DFT results

When a C atom (in CO; bonded to O, and to 3 Rh of the surface; one of 2 alike) of the adsorbed product of the step Co(C5H5)(CO)* → Co(C5H5)* + CO* (earlier: CoCp(CO)2 dissociates at its bond to CO) on bare Rh(111) (coverage 1.01 per nm²) is calculated with r2SCAN on r2SCAN+rVV10 geometries (remark: may be in another magnetic state; the product may have lower forms), the Bader effective charge of carbon in the ground state is 0.75 e, the final-state Bader charge of C, including the core-hole charge is 0.05 e and the change in adsorbate Bader electron population from the ground state to the core-hole state (overestimates electron transfer) is 1.17.

When the Ni_N defect in VN in P-6m2, No. 187 is calculated with r2SCAN (remark: not checked against measurements), the solution energy of Ni relative to bulk Ni and N2 is 7.86 eV.

We ran r2SCAN+rVV10 on a C atom (in C2H6S; bonded to 3 H and C) of reacted EtSH (bonded to the surface, from which H2S came loose) on sphalerite-type ZnS(110) with one H2S for each top-layer Zn, one third of them dissociated into SH and H (coverage = 0.82/nm2) (remark: the surface is metastable, as it has a lower form; other products may be lower) and found that its d(C–H) is 1.09 angstrom, its bond distance R(C–C) is 1.51 angstrom and its z coordinate relative to the highest non-hydrogen atom of the slab without adsorbate is 2.5 angstrom.

We ran PBEsol (partly with r2SCAN force constants) + T-matrix and Boltzmann transport on the Al_i defect in monoclinic Ga2O3 (defects of charge +3 at 1 x 10^20 /cm^3, no scattering by free electrons or holes, axis convention a > c > b) (remark: the same calculation in r2SCAN missed its lab check on dopants that give free carriers; the defect's scattering is probably a little low) and found that its lattice thermal conductivity κ_lat in the [100] direction at 300 K is 9.01 W/(m·K), its lattice contribution to the thermal conductivity along [010] at 300 K is 13.5 W/(m·K) and its lattice thermal conductivity perpendicular to the ab plane at 300 K is 11.6 W/(m·K).

When an O atom (bonded to 4 In; 2.28 Å from the defect) at interstitial H (charge -1; as H on metal; nearest metals In at 1.7 Å, In at 2.0 Å, In at 3.0 Å, In at 3.3 Å and In at 3.4 Å) in amorphous In-Ga oxide (In:Ga = 3:1) is calculated with r2SCAN (remark: such values missed their lab check; a learned potential made the glass; usually not the lowest form at this charge), the C_Q (e²qQ/h) of ¹⁷O is -2.05 MHz and the quadrupolar asymmetry is 0.09.

When one impact of a neutral 50 eV Ar atom on fluorinated m-HfO2(-111) (18.3 F/nm²) (incident along the normal, aimed at a point 0.1 Å from the middle of the widest gap between the top atoms, on a line that passes 1.73 Å from F 1.0 Å above the top and 1.85 Å from F 0.3 Å above the top, slab at 0 K, at the moment of the greatest force on the projectile) is calculated with r2SCAN molecular dynamics (remark: the total energy wasn't well conserved; one trajectory, not a mean), the E_kin,proj is 6.66 eV.

When an In dangling bond (backed by two As and two O) near the Al2O3/In-terminated InAs(001) interface (1.0 Å into the InAs from interface 1, the upper cation-terminated (001) face of InAs against Al2O3, total charge 0, reaction: In• + HF → In-F + H) is calculated with HISS (remark: one path at one site in one model; the released atom ends up bonded, not free; an end point may not be fully relaxed; may include a change elsewhere in the stack; a carrier stays in the bands, so the reacting atoms have another charge; not checked against measurements), the E_a,rev is 0.41 eV.

When the band of the Si-H stretch of SiH bonded to Ge and two Si (one mode per cell) beside the reacting site before the step SiH2Cl2(g) → SiH2Cl* + Cl* (at two bonded surface atoms (bare Si and bare Ge)) on Si(110) surface with all other sites capped by H (cell covering 1.3 square nanometres) is calculated with rev-vdW-DF2 (remark: not checked against measurements), the IR intensity per cell with the field normal to the surface is 5.7 km/mol.

We ran r2SCAN + harmonic transition-state theory on an O vacancy near the interface of orthorhombic Hf0.5Zr0.5O2(100) on amorphous SiO2 (1.8 Å into the orthorhombic Hf0.5Zr0.5O2 from interface 1, total charge +2, reaction: H in the O vacancy + H on a nearby anion → the vacancy + H2) (remark: one path at one site in one model; may include a change elsewhere in the stack; only H's modes are counted; no tunnelling; not checked against measurements) and found that its factor by which the reverse reaction is faster with hydrogen than with deuterium at 125 °C is 1.9 and its factor by which the reverse reaction is faster with hydrogen than with deuterium at 400 °C is 2.0.

We ran HSE06 on an Al atom (bonded to 4 O at 1.73 to 1.85 Å; 2.5 Å from the defect's centre; 5.1 Å into the amorphous Al2O3 from the interface) at an O vacancy with added F (charge +1; 5.1 Å into the amorphous Al2O3 from the interface) in a stack of Al2O3 on In3GaZn2O8 (both amorphous) (remark: one small model of the interface) and found that its IAO-derived net atomic charge q(Al) in the ground state is 1.36 e.

We ran r2SCAN on an O atom (bonded to 1 In, 1 Ga and 2 Zn; 3.88 Å from the defect) at interstitial H (charge -1; as H on metal; nearest metals In at 1.9 Å, In at 2.2 Å, In at 2.7 Å, In at 2.8 Å and Ga at 2.9 Å) in a-In–Ga–Zn–O with cation ratio In:Ga:Zn = 3:2:1 (remark: not checked against measurements; a learned potential made the glass; usually not the lowest form at this charge; without the cell's charged background, about 0.2 eV higher per unit of positive charge; with the core hole its sign may differ) and found that its initial-state O 1s core-level binding energy shift relative to the O average in the defect-free film is 0.16 eV and its O 1s binding energy shift in the initial-state approximation, relative to the same atom without the defect is -0.28 eV.

We ran HSE06 ΔSCF on r2SCAN geometries on an In atom (with a share of the trapped electrons; neighbours O at 2.13, 2.14, 2.19 and 2.24 Å; nearest metal In at 2.78 Å; 2.05 Å from the defect) at an O vacancy (charge 0; the missing O was bonded to 3 In and 1 Ga; nearest metals In at 1.9 Å, In at 2.1 Å, In at 2.3 Å, Ga at 2.9 Å and Zn at 3.3 Å) in a-In–Ga–Zn–O with cation ratio In:Ga:Zn = 3:1:2 (remark: not checked against measurements; a learned potential made the glass) and found that its In 3d BE shift vs. mean In BE of the defect-free film is -0.27 eV.

We ran optB88-vdW//rev-vdW-DF2 on the reaction MoO2Br2* → MoOBr2* + O* on Si-terminated Mo3Si(110) precovered with 14.8 H per nm² (1.35 nm² cell) (remark: the same calculation in rev-vdW-DF2 missed its lab check on clean surfaces' barriers; the layer rearranges into a higher form than its reference, and a lower one may exist; the barrier may be too high, as the path starts above the reactants' lowest state) and found that its forward activation barrier from the adsorbed reactant is 1.29 eV.

When a Ga atom (bonded to 5 O; 3.66 Å from the defect) at an O vacancy (charge 0; the missing O was bonded to 2 In and 1 Ga; nearest metals Ga at 1.6 Å, In at 1.9 Å, In at 2.6 Å, Ga at 3.1 Å and In at 3.6 Å) in amorphous In-Ga mixed oxide with a molar In-to-Ga ratio of 2:1 is calculated with LAK on r2SCAN geometries (remark: such values missed their lab check; a learned potential made the glass), the C_Q(⁷¹Ga) is -8.4 MHz.

We ran LAK on r2SCAN geometries on an O atom (bonded to 1 In, 2 Ga and 1 Zn; to 2 Ga and 1 Zn without the defect; 3.17 Å from the defect) at an O vacancy holding one H (charge -1; as H on metal; the missing O was bonded to 2 In and 1 Zn; nearest metals In at 1.5 Å, In at 1.8 Å, Zn at 2.1 Å, Ga at 3.3 Å and Zn at 3.5 Å) in InGaZnO4 in a low-density amorphous state at 5.24 g/cm³ (remark: such values missed their lab check; a learned potential made the glass; it may ionize in a larger cell; metals trap two of the electrons, and in HSE06 such forms are almost never as stable as charge +1) and found that its C_Q (e²qQ/h) of ¹⁷O is 3.62 MHz.

We ran r2SCAN on a Ga atom (bonded to 5 O; to 6 O without the defect; 2.33 Å from the defect) at an O vacancy (charge +2; the missing O was bonded to 3 Ga; nearest metals Ga at 2.0 Å, Ga at 2.0 Å, Ga at 2.3 Å, Ga at 2.8 Å and Ga at 3.0 Å) in amorphous In-Ga mixed oxide with a molar In-to-Ga ratio of 1:5 (remark: such values missed their lab check; a learned potential made the glass) and found that its C_Q(⁷¹Ga) is -16.3 MHz and its quadrupolar asymmetry is 0.55.